PBEsol on r2SCAN geometries gives Al on W's site (0.6 Å outside the electrode's outer plane that the polarization points towards; nearest its centre are Al at 0.0 Å, O at 1.8 Å and O at 1.8 Å) in a stack of W(001)/orthorhombic Hf0.5Zr0.5O2/W(001) stack with 6.0 extra O atoms per nm² (remark: atoms' shifts narrowly missed their lab check; one small model of the interface; the stack has a lower, rebuilt form) a defect-induced initial-state Zr 3d core-level shift for one atom 3.6 Å from the defect center of 0.04 eV, a defect-induced initial-state W 4f core-level shift for one atom 3.6 Å from the defect center of 0.14 eV, a defect-induced initial-state Zr 3d core-level shift for one atom 3.7 Å from the defect center of 0.19 eV and a defect-induced initial-state W 4f core-level shift for one atom 3.7 Å from the defect center of 0.06 eV.